{"compound": "AlCuTa", "space_group": "Amm2", "method": "r2SCAN meta-GGA", "electrons outside the atoms per formula unit": 0.10}
{"compound": "Au3Sr7", "space_group": "P63mc", "method": "r2SCAN meta-GGA", "electrons outside the atoms per formula unit": 0.07}
{"compound": "Al6CaPt", "space_group": "P4/mmm", "method": "r2SCAN meta-GGA", "electrons outside the atoms per formula unit": 0.57}
{"compound": "CuTi2Zr", "space_group": "P4/mmm", "method": "r2SCAN meta-GGA", "electrons outside the atoms per formula unit": 0.17}
{"compound": "Al5Ti4", "space_group": "I4/mmm", "method": "r2SCAN meta-GGA", "electrons outside the atoms per formula unit": 0.04}
{"compound": "Sc5Ti", "space_group": "Cmmm", "method": "r2SCAN meta-GGA", "electrons outside the atoms per formula unit": 0.31}
{"compound": "MgSc2Zr2", "space_group": "P-3m1", "method": "r2SCAN meta-GGA", "electrons outside the atoms per formula unit": 0.05}
{"compound": "AlMgZr2", "space_group": "P4/mmm", "method": "r2SCAN meta-GGA", "electrons outside the atoms per formula unit": 0.10}
{"compound": "Ba3Sr3Ge4", "space_group": "Amm2", "method": "r2SCAN meta-GGA", "electrons outside the atoms per formula unit": 0.21}
{"compound": "Sc4Zr5", "space_group": "I4/mmm", "method": "r2SCAN meta-GGA", "electrons outside the atoms per formula unit": 0.08}
{"compound": "Ba8PdAu3", "space_group": "R-3m", "method": "r2SCAN+rVV10", "electrons outside the atoms per formula unit": 0.04}
{"compound": "Ba3Sr7Ga4", "space_group": "C2/m", "method": "r2SCAN meta-GGA", "electrons outside the atoms per formula unit": 0.20}
{"compound": "AgMg6Sn", "space_group": "P-6m2", "method": "r2SCAN meta-GGA", "electrons outside the atoms per formula unit": 0.10}
{"compound": "Y7Ni2Se2", "space_group": "Imm2", "method": "r2SCAN meta-GGA", "electrons outside the atoms per formula unit": 0.14}
{"compound": "PdRuZr4", "space_group": "Cmmm", "method": "r2SCAN meta-GGA", "electrons outside the atoms per formula unit": 0.35}
{"compound": "Cu3Sr5", "space_group": "I4/mcm", "method": "r2SCAN meta-GGA", "electrons outside the atoms per formula unit": 0.16}
{"compound": "NiTi3", "space_group": "Cmcm", "method": "r2SCAN meta-GGA", "electrons outside the atoms per formula unit": 0.17}
{"compound": "Pd2TeY5", "space_group": "I4/mcm", "method": "r2SCAN meta-GGA", "electrons outside the atoms per formula unit": 0.21}
{"compound": "Ti5Bi", "space_group": "Cmmm", "method": "r2SCAN meta-GGA", "electrons outside the atoms per formula unit": 0.47}
{"compound": "CuFeZr6", "space_group": "I4/mmm", "method": "r2SCAN meta-GGA", "electrons outside the atoms per formula unit": 0.18}
{"compound": "Hf2MgZr6", "space_group": "P-6m2", "method": "r2SCAN meta-GGA", "electrons outside the atoms per formula unit": 0.36}
{"compound": "Ti4MnIr", "space_group": "P4/mmm", "method": "r2SCAN meta-GGA", "electrons outside the atoms per formula unit": 0.19}
{"compound": "La4Pd9Al24", "space_group": "P-1", "method": "r2SCAN meta-GGA", "electrons outside the atoms per formula unit": 2.05}
{"compound": "Y3InO", "space_group": "Ama2", "method": "r2SCAN+rVV10", "electrons outside the atoms per formula unit": 0.17}
{"compound": "Ga2SnY5", "space_group": "I4/mcm", "method": "r2SCAN meta-GGA", "electrons outside the atoms per formula unit": 0.19}
{"compound": "Ge3Si3Y10", "space_group": "P-62m", "method": "r2SCAN meta-GGA", "electrons outside the atoms per formula unit": 0.70}
{"compound": "AlRuSc4", "space_group": "F-43m", "method": "r2SCAN meta-GGA", "electrons outside the atoms per formula unit": 0.09}
{"compound": "RuZnZr6", "space_group": "I4/mmm", "method": "r2SCAN meta-GGA", "electrons outside the atoms per formula unit": 0.24}
{"compound": "PtRhZr6", "space_group": "I4/mmm", "method": "r2SCAN meta-GGA", "electrons outside the atoms per formula unit": 0.23}
{"compound": "AgAu2Sr5", "space_group": "I4/mcm", "method": "r2SCAN meta-GGA", "electrons outside the atoms per formula unit": 0.15}
{"compound": "Sc3Zr", "space_group": "Pmm2", "method": "r2SCAN meta-GGA", "electrons outside the atoms per formula unit": 0.16}
{"compound": "GdGeSc", "space_group": "I4/mmm", "method": "r2SCAN meta-GGA", "electrons outside the atoms per formula unit": 0.07}